A Mn interstitial defect in aluminium antimonide [F-43m] was studied in HSE (remark: the guest may have taken a host atom's site), where its shortest Mn–Al bond length, q = -1 equals 2.51 Å.